- IrPd2Zn (space group I4/mmm): PBEsol+DMFT largest persistent d-electron local moment in the paramagnet 0.040 μB, instantaneous d-shell moment (maximum over sites) 0.703 μB, mass enhancement m*/m 1.030
- tetragonal CoCuNi2 (space group No. 123): PBEsol+DMFT largest persistent d-electron local moment in the paramagnet 1.522 μB, instantaneous d-shell moment (maximum over sites) 1.811 μB
- orthorhombic Co3Nb2Ni3 (space group No. 21): PBEsol+DMFT largest persistent d-electron local moment in the paramagnet 0.532 μB, instantaneous d-shell moment (maximum over sites) 1.740 μB, mass enhancement m*/m 1.690
- tetragonal Al3Ir2Mn (space group No. 123): PBEsol+DMFT largest persistent d-electron local moment in the paramagnet 1.694 μB, instantaneous d-shell moment (maximum over sites) 2.403 μB, mass enhancement m*/m 3.151
- orthorhombic GeIrMnMo (space group No. 44): PBEsol+DMFT largest persistent d-electron local moment in the paramagnet 2.804 μB, instantaneous d-shell moment (maximum over sites) 3.117 μB
- SrRu2Si2 (space group I4/mmm): PBEsol+DMFT largest persistent d-electron local moment in the paramagnet 0.000 μB, instantaneous d-shell moment (maximum over sites) 1.394 μB, mass enhancement m*/m 1.081
- Ca2RuN2 (space group I4/mmm): PBEsol+DMFT largest persistent d-electron local moment in the paramagnet 0.339 μB, instantaneous d-shell moment (maximum over sites) 1.494 μB, mass enhancement m*/m 1.273
- tetragonal CoMn4PdV6 (space group No. 139): PBEsol+DMFT largest persistent d-electron local moment in the paramagnet 0.913 μB, instantaneous d-shell moment (maximum over sites) 2.024 μB, mass enhancement m*/m 1.800
- cubic IrLiNbTl (space group No. 216): PBEsol+DMFT largest persistent d-electron local moment in the paramagnet 0.000 μB, instantaneous d-shell moment (maximum over sites) 1.732 μB
- monoclinic NaNiS4Ti (space group No. 8), at 2.5 GPa: PBEsol+DMFT largest persistent d-electron local moment in the paramagnet 0.169 μB, instantaneous d-shell moment (maximum over sites) 1.409 μB, mass enhancement m*/m 1.191
- AuCTi2 MAX phase: PBEsol+DMFT largest persistent d-electron local moment in the paramagnet 0.100 μB, instantaneous d-shell moment (maximum over sites) 1.551 μB, mass enhancement m*/m 1.110
- trigonal C3HfMo2 (space group No. 164): PBEsol+DMFT largest persistent d-electron local moment in the paramagnet 0.109 μB, instantaneous d-shell moment (maximum over sites) 1.740 μB, mass enhancement m*/m 1.105
- monoclinic CrInLi2O4 (space group No. 12): PBEsol+DMFT largest persistent d-electron local moment in the paramagnet 2.926 μB, instantaneous d-shell moment (maximum over sites) 3.063 μB
- tetragonal Sc2TiZn (space group No. 123): PBEsol+DMFT largest persistent d-electron local moment in the paramagnet 0.319 μB, instantaneous d-shell moment (maximum over sites) 1.718 μB, mass enhancement m*/m 1.136
- MoSi2-type Zr2Pd (space group I4/mmm), +3% shear strain between [110] and [001]: PBEsol+DMFT largest persistent d-electron local moment in the paramagnet 0.023 μB, instantaneous d-shell moment (maximum over sites) 0.796 μB, mass enhancement m*/m 1.010
- cubic LiPbRhTi (space group No. 216): PBEsol+DMFT largest persistent d-electron local moment in the paramagnet 0.033 μB, instantaneous d-shell moment (maximum over sites) 1.641 μB